Calculated properties

At the r2SCAN level, Au4Ca5 (P2_1/c) shows a shear modulus of 16.9 GPa, a Young's modulus of 45.1 GPa, a Poisson ratio of 0.33, a density of 6.96 g/cm³, a hydrostatic bulk modulus of 44.3 GPa and a universal anisotropy index of 0.38.
According to r2SCAN, CaPd4GaSn2 (R-3m) has a shear modulus of 25.2 GPa, a Young's modulus of 68.0 GPa, a Poisson ratio of 0.35, a density of 8.46 g/cm³, a hydrostatic bulk modulus of 60.2 GPa and a universal anisotropy index of 1.0.